[r2SCAN meta-GGA] zinc-blende GeSi (F-43m), Ru on Ge's site: nearest-neighbour Ru–Si distance, charge state 0 = 2.32 angstrom, off-centre displacement of the Ru atom at charge 0 = 0.05 angstrom, nearest-neighbour Ru–Si distance, charge state -1 = 2.29 angstrom, off-centre displacement of the Ru atom at charge -1 = 0.13 angstrom
[rev-vdW-DF2] Ni/Si-terminated NiSi(111) with adsorbed cyclo-C(CH2CH3)(SiI)CHCHCHCH: shortest interfacial Si–Ni bond, adsorbate Si to surface Ni = 2.25 angstrom, shortest bond between an Si atom of the adsorbate and an Si atom of the surface = 2.40 angstrom, shortest interfacial C–Si bond, adsorbate C to surface Si = 1.91 angstrom, shortest interfacial C–Ni bond, adsorbate C to surface Ni = 2.09 angstrom, maximum C-C bond length within the adsorbate = 1.56 angstrom, C-Si bond length of the adsorbed species = 1.96 angstrom
[r2SCAN meta-GGA] amorphous indium gallium zinc oxide with an atomic ratio of In:Ga:Zn = 1:2:1, Zn atom (bonded to 5 O; 3.24 Å from the defect) at interstitial H (charge -1; as H on metal; nearest metals Zn at 1.8 Å, In at 1.9 Å, Zn at 2.8 Å, Ga at 3.0 Å and Zn at 3.2 Å) (remark: not checked against measurements; a learned potential made the glass; usually not the lowest form at this charge; includes a lasting rearrangement of the glass; without the cell's charged background, about 0.2 eV higher per unit of positive charge; with the core hole its sign may differ): initial-state chemical shift of the Zn 1s binding energy from its mean in the defect-free film = -0.24 eV, initial-state chemical shift of the Zn 1s XPS binding energy from the same atom's defect-free value = -0.08 eV
[B2GP-PLYP-D3(BJ)//ωB97X-D3(BJ)] gaseous Hf(NEt2)2, name: bis(diethylamido)hafnium (remark: not checked against measurements): IE_v = 5.81 eV, adiabatic ionisation energy to the rearranged cation = 5.13 eV